| Compound | Space group | System | Functional | Result |
|---|---|---|---|---|
| KBS2O8 | P4/ncc | at 600 K | r²SCAN | four phonon percent of heat carrying phonons scattering 17; tunnelling percent of conductivity 25 |
| MoRb2O2S2 | C2/c, monoclinic | at T = 300 K | r2SCAN+rVV10 | four phonon percent of heat carrying phonons scattering 13; tunnelling percent of conductivity 13 |
| YCu7O12 | Im-3 | at 300 K | r²SCAN | four phonon percent of heat carrying phonons scattering 7; tunnelling percent of conductivity 4 |
| Mn4P6N12S | I-43m, cubic | at T = 600 K | r²SCAN | four phonon percent of heat carrying phonons scattering 8 |
| dithorium oxide phosphate (Th2O(PO4)2) | Cmce, orthorhombic | at T = 300 K | r²SCAN | four phonon percent of heat carrying phonons scattering 13; tunnelling percent of conductivity 10 |
| betaII-lithium orthovanadate | - | at T = 600 K | r²SCAN | four phonon percent of heat carrying phonons scattering 17 |